DFT results

| compound | case | theory | remark | shortest B-N distance from the solute [Å] | shortest B-Co distance from the solute [Å] | Bader charge of the B solute [e] | Voronoi volume of the B solute [Å³] |
|---|---|---|---|---|---|---|---|
| B20 CoSi(001)/TiN(111) CSL heterointerface (N-terminated TiN) with interstitial B | most stable solute position, Γ = 1/1.15 atoms/nm², 6:15 interface supercell, twisted by 0°, TiN lattice strained 1.5% and -2.4% | DFT (r2SCAN) | an idealized interface, with no sites tried inside the TiN; r2SCAN probably overstates its magnetism; may not be fully relaxed; the host has moments that may be an artifact; the interface was relaxed in a higher electronic state | 1.40 | 1.86 | 0.64 | 8.2 |